According to PBE, TaNbS5 (space group Imma) has a lattice constant a of 4.841 Å, a lattice constant b of 9.489 Å, a lattice constant c of 15.17 Å, a density of 4.139 g/cm³, a mean distance to the nearest neighbour of 2.346 Å and a shortest distance from Ta to its first shell of neighbours of 2.225 Å.
At the PBEsol level, Ru2NiAl (space group Fm-3m) (at 6 GPa) shows a lattice constant a of 5.817 Å, a density of 9.714 g/cm³, a mean distance to the nearest neighbour of 2.519 Å, a shortest distance from Ni to its first shell of neighbours of 2.519 Å, a longest distance from Ni to its first shell of neighbours of 2.519 Å and a change in volume of -2.281 %.
According to r2SCAN, AuAg2Cu2In7 (space group P2) has a lattice constant a of 5.366 Å, a lattice constant b of 9.609 Å, a lattice constant c of 5.445 Å, a density of 9.048 g/cm³, a mean distance to the nearest neighbour of 2.801 Å and a β of the conventional cell of 118.6 °.
According to PBEsol, 10H-SiC (space group P3m1) (+2% uniaxial strain along [0001]) has a lattice constant a of 3.073 Å, a lattice constant c of 25.68 Å, a density of 3.171 g/cm³, a mean distance to the nearest neighbour of 1.889 Å, a shortest distance from Si to its first shell of neighbours of 1.889 Å and a longest distance from Si to its first shell of neighbours of 1.922 Å. When unstrained SiC (10H, P3m1) is measured, a = 3.08, c = 25.18 Å. When unstrained SiC (moissanite, P63mc) is measured, the density is 3.22 g/cm³ (synthetic).
According to LDA, Ga2AlP3 (space group P3m1) has a lattice constant a of 3.827 Å, a lattice constant c of 9.373 Å, a density of 3.622 g/cm³ and a mean distance to the nearest neighbour of 2.340 Å.
According to PBEsol, WMoO6 (space group Amm2) has a lattice constant a of 7.392 Å, a lattice constant b of 5.487 Å, a lattice constant c of 5.517 Å, a density of 5.577 g/cm³ and a mean distance to the nearest neighbour of 1.789 Å.
According to PBE, Nb2Ta3Ru3 (space group R-3m) (at 6 GPa) has a lattice constant a of 5.946 Å, a lattice constant c of 12.83 Å, a density of 13.09 g/cm³, a mean distance to the nearest neighbour of 2.742 Å, a shortest distance from Ta to its first shell of neighbours of 2.742 Å and a longest distance from Ta to its first shell of neighbours of 2.973 Å.
According to PBE, PbSi5N8 (space group R-3m) (-0.75% biaxial strain in the (0001) plane) has a lattice constant a of 5.658 Å, a lattice constant c of 14.43 Å, a density of 5.724 g/cm³, a mean distance to the nearest neighbour of 1.865 Å, a shortest distance from N to its first shell of neighbours of 1.782 Å and a longest distance from N to its first shell of neighbours of 2.144 Å.
At the PBEsol level, CoPt2Ni (space group Cm) (-1% uniaxial strain along [100]) shows a lattice constant a of 8.704 Å, a lattice constant b of 2.672 Å, a lattice constant c of 4.523 Å, a density of 16.33 g/cm³, a mean distance to the nearest neighbour of 2.568 Å and a shortest distance from Co to its first shell of neighbours of 2.566 Å.
At the PBEsol level, Na4Au2CSe (space group Amm2) shows a lattice constant a of 5.710 Å, a lattice constant b of 8.582 Å, a lattice constant c of 6.590 Å, a density of 5.933 g/cm³ and a mean distance to the nearest neighbour of 2.487 Å.
According to PBEsol, TaMnB2 (space group Amm2) (+0.75% biaxial strain in the (010) plane) has a lattice constant a of 3.048 Å, a lattice constant b of 3.139 Å, a lattice constant c of 8.203 Å, a density of 10.90 g/cm³, a mean distance to the nearest neighbour of 2.041 Å and a shortest distance from B to its first shell of neighbours of 1.806 Å.
According to PBE, alpha-Fe has a lattice constant a of 2.832 Å, a density of 8.165 g/cm³ and a mean distance to the nearest neighbour of 2.453 Å. As measured, it has a = 2.87 Å (298 K) and a density of 7.87 g/cm³ (α).